Computed values

PBE+D3 predicts that weissbergite (thallium antimony sulfide) (#2) (remark: of the electrons alone, at long wavelengths) has a refractive index of 3.34 and a birefringence of 0.604.

LDA gives colquiriite lithium calcium aluminum fluoride an isotropic shear modulus of 40.3 GPa, an isotropic Young's modulus of 104 GPa, an isotropic Poisson's ratio of 0.289, an elastic constant C11 of 133 GPa, an elastic constant C12 of 53.0 GPa and an elastic constant C13 of 62.2 GPa. Experimentally, LiCaAlF6 (P-31c) has a Young's modulus of 110 GPa (single crystal).